Calculated properties

Task: estimate the HSE06 result for Tm2ZnO2Cl4 (P-3m1) (remark: 4f levels left out).
Answer: calculated E_gap 5.89 eV

Q: What does r2SCAN+U give for LiFe₂V₃O₈ (P4₃32)?
A: The maximum atomic magnetic moment μ_max is 3.73 μB, the saturation magnetization is 0.32 T and the ferromagnetic stabilization energy relative to the lowest competing magnetic order is -164 meV per magnetic atom.